film of RuAl (110) on C-ended Ti<sub>3</sub>AlC (111) (antiperovskite structure) | r2SCAN+rVV10 (remark: this method failed its lab check) | work of separation: 4.60 J/m² | work of adhesion (at most twice the metal's surface energy): 4.60 J/m² | contact angle: 45 degrees
R-3 ZnPdF6(01-12) on F-43m BN(110) | r2SCAN+rVV10 | work of separation: 1.54 J/m² | shortest distance across: 1.41 Å | interface dipole: 0.96 eV
Pnma SrIn2O4(001) on P-4m2 AlInAs2(112) [zincblende (110)] | r2SCAN+rVV10 | work of separation: 1.11 J/m² | shortest distance across: 1.73 Å | interface dipole: -1.14 eV
Ag(111) on Li2CO3(001) (zabuyelite structure) | r2SCAN+rVV10 (remark: this method failed a lab check: a work of adhesion's change between two substrates) | work of separation: 0.41 J/m² | work of adhesion (at most twice the metal's surface energy): 0.41 J/m² | contact angle: 132 degrees
P63mc CdBr2(0001) [4H polytype] on R-3c Al2O3(0001) | r2SCAN+rVV10 | work of separation: 0.33 J/m² | shortest distance across: 2.64 Å | interface dipole: -0.54 eV
Gd<sub>3</sub>GaO<sub>6</sub> (110)/Au<sub>2</sub>O<sub>3</sub> (010) | r2SCAN+rVV10 | work of separation: 1.91 J/m² | shortest distance across: 1.98 Å | interface dipole: -1.45 eV
Pt<sub>3</sub>Ge (101)/Rh (111) | r2SCAN+rVV10 | work of separation: 4.02 J/m² | shortest distance across: 2.55 Å | contact potential: 0.15 eV
SnWO<sub>4</sub> (010)/GaP (110) | r2SCAN+rVV10 | work of separation: 0.41 J/m² | shortest distance across: 2.92 Å | interface dipole: -0.62 eV